First-principles data

SiO<sub>2</sub>(101) (α-cristobalite, 4.9 single silanols/nm²), band of the torsion of OH bonded to Si (one mode per cell) at the reacting site before the step Hf-O-H* + InMe3 → Hf-O-InMe2* + CH4 (earlier: HfCl4 binds at O-H and loses Cl as HCl, then H2O replaces the grafted group's Cl with OH, releasing HCl (three times)), cell area 1.6 nm² by r²SCAN+rVV10 -> contrib. of named motion to band 76 %